r²SCAN+D3(BJ)-ATM predicts that Hf2ZrSeTe5 (space group P3m1) has a mean density of states in a window of roughly ±0.4 eV centred on EF of 0.208 states/eV per atom.

HSE03 predicts that a neutral Ti-on-Hf antisite in Hf2Ti3Rh (space group R-3m) (24-atom cell) has a mean density of states in a window of roughly ±0.4 eV centred on EF of 1.089 states/eV per atom.

GGA-PBEsol gives the point defect Al_Sn in orthorhombic cadmium tin oxide (Cd2SnO4) (space group No. 55) (substituted fraction x = 1/4) a substitutional energy of -1.09 eV.

HSE12 gives HfMo11Ge4 (space group Cc) (far pair) (remark: doubtful: it includes the strain energy of another functional's geometry) a pair interaction energy (negative = attractive) of 0.006 eV.

GGA-PBEsol predicts that rhombohedral Ga4InP2Sb3 (space group No. 160) has a mean density of states in a window of roughly ±0.4 eV centred on EF of 0.048 states/eV per atom.

WC predicts that Mg substituting for Hf in HfGeO4 (space group I41/a) (1 in 4) has a total spin moment per cell of 2 μB and a maximum local spin moment of 0.208 μB.

r²SCAN gives a (100)-oriented film of MnAu3 intermetallic (≈8-Å-thick layer) a spin polarization around the Fermi energy of -29.04 % and a maximum local spin moment of 4.519 μB.

HSE predicts that the point defect Ba_La in rhombohedral magnesium lanthanum tin oxide (MgLa2SnO6) (space group No. 148) (substituted fraction x = 1/6) has a theoretical width of the largest electronic gap close to EF of 5.331 eV, a theoretical ε(lowest unoccupied) − ε(highest occupied) of 0.000 eV, a total spin moment per cell of 1 μB and a maximum local spin moment of 0.212 μB.

r²SCAN predicts that monoclinic nickel chromium germanide (Ni12CrGe5) (space group No. 12) (near configuration) has a minimum distance between the two chromium atoms of 3.456 Å.

rVV10 gives rhombohedral LaY3Zn3Ga intermetallic (space group No. 160) (remark: doubtful: it includes the strain energy of another functional's geometry) an excess enthalpy over a mechanical mixture of R-3m La4Zn3Ga and R-3m Y4Zn3Ga of 19.43 meV atom⁻¹.

r²SCAN+SOC gives the (10-10) surface of hexagonal scandium iridium antimonide (Sc6IrSb2) (space group No. 189) (6.6 Å thick film) a theoretical electronic band gap of 0.00 eV.

HSE12 predicts that the (001) surface of monoclinic silver nickel oxide (AgNiO2) (space group No. 15) (5.0 Å thick film) has a theoretical electronic band gap of 1.54 eV.

r²SCAN gives the point defect In_Cd (site 3 of 3) in monoclinic cadmium mercury zinc sulfide (Cd3HgZn4S8) (space group No. 6) (substituted fraction x = 1/6) a unit-cell edge length a of 6.922 Å, a b of 3.968 Å, a length of lattice vector c of 13.37 Å, a doped-site bond distance d_avg, averaged over the 4 nearest neighbours of 2.482 Å and a change in cell volume per atom of 0.962 %.

GGA-PBEsol predicts that a neutral Cd interstitial in CdHgSe2 (space group I-42d) (32-atom cell, from the pure elements) has a formation enthalpy of 0.99 eV.

GGA-PBEsol gives the (100) surface of tetragonal lanthanum tin selenide (LaSnSe) (space group No. 139) (8.4 Å thick film) a mean density of states in a window of roughly ±0.2 eV centred on EF of 0.618 states/eV per atom.

r²SCAN gives Pb substituting for Al in ZrCo2Al (space group Fm-3m) (1 in 8) a mean density of states in a window of roughly ±0.4 eV centred on EF of 0.427 states/eV per atom, a spin polarization around the Fermi energy of 51.88 %, a total spin moment per cell of 9.001 μB and a maximum local spin moment of 0.944 μB.